DFT results

According to LDA, the (100) surface of CoPd3Ni2 (C2/m) (6.4 Å film) has a mean nearest-neighbour distance of 2.485 angstrom, a slab thickness d between the centres of the outermost atoms of 4.394 angstrom and a minimum nearest-neighbour distance of 2.464 angstrom.

At the optB88-vdW level, SnSi3CGe3 (R3m, no. 160) shows a density of states N(E) averaged over approximately E_F ± 0.4 eV of 0.053 states/eV per atom.

According to GGA-PBE, the (11-20) surface of 15R-ZnS (3.8 Å slab) has a mean nearest-neighbour distance of 2.264 angstrom, a slab thickness d between the centres of the outermost atoms of 2.234 angstrom and a minimum nearest-neighbour distance of 2.263 angstrom.

According to HSE06@PBE, W2S3Se (Cm, no. 8) has a calculated smallest direct gap of 2.025 eV.

According to r²SCAN, a neutral Sn-site vacancy (VSn) in SnSi3 (C2, no. 5) (32 atoms/cell) has a density of states N(E) averaged over approximately E_F ± 0.4 eV of 0.162 states/eV per atom.

According to GGA-PBEsol, the (11-20) surface of MoGeC2 (P3m1) (8.0 Å film) has a density of states N(E) averaged over approximately E_F ± 0.2 eV of 0.330 states/eV per atom.

When MoS2 (P63/mmc) is measured, the electron affinity is 4 eV. At the vdW-DF2 level, a two-dimensional structure of 3R-MoS2 (R3m, no. 160) (2 monolayers) shows an E_vac − E_CBM of 5.0 eV.

In the lab, Hf (hcp, P63/mmc) shows a work function of 3.9 eV (photoemission). According to GGA-PBE, the (10-10) surface of hcp Hf (P63/mmc, no. 194) (5.5 Å slab) has an E_vac − E_F of 4.0 eV.